Computed values

baddeleyite-type ScOF(010), d<sub>slab</sub> = 7.7 Å by LDA -> theoretical min. direct gap 2.890 eV
Zn<sub>4</sub>STe<sub>3</sub> (I-42m) by HSE -> theoretical min. direct gap 2.203 eV
In<sub>2</sub>AlNAs<sub>2</sub>(11-20) (P3m1), d<sub>slab</sub> = 5.9 Å by HSEsol -> theoretical min. direct gap 1.330 eV
CsCaSbCl<sub>6</sub>(11-20) (P312), d<sub>slab</sub> = 10.5 Å by HSE -> theoretical min. direct gap 4.151 eV
Pb<sub>5</sub>STe<sub>4</sub>(010) (C2/m), d<sub>slab</sub> = 4.5 Å by r²SCAN+rVV10 -> theoretical min. direct gap 1.376 eV
Li<sub>4</sub>BaAs<sub>2</sub>(11-20) (R-3m), d<sub>slab</sub> = 11.1 Å by GGA-PBEsol -> theoretical min. direct gap 0.923 eV
Cs<sub>5</sub>CuBi<sub>2</sub>(11-20) (R-3m), d<sub>slab</sub> = 9.7 Å by HSE -> theoretical min. direct gap 0.434 eV
InGaAs<sub>2</sub>, slab model of the (110) surface, thickness ≈ 8 Å, Sb substituted for the outermost As by HSE -> theoretical min. direct gap 1.431 eV
Y2Sc2AlN5 (C2/m), (110) surface, 12.1 Å film by r²SCAN -> theoretical min. direct gap 1.002 eV
K<sub>2</sub>CuNbS<sub>4</sub>(100) (Fddd), d<sub>slab</sub> = 5.5 Å by HSE -> theoretical min. direct gap 1.339 eV
La<sub>4</sub>N<sub>2</sub>SSe<sub>2</sub>(010) (C2/m), d<sub>slab</sub> = 8.0 Å by HSE -> theoretical min. direct gap 1.605 eV
PdSeO<sub>3</sub> (C2/m), two-dimensional crystal, 1 ML by HSE -> theoretical min. direct gap 1.893 eV, direction-averaged hole mass m<sub>h</sub> (harmonic mean) 1.168 m_e